Simulation summary

Calculations on BaBiSe₂F [No. 129] with MS2 yield an electron band mass of 0.14 m_0.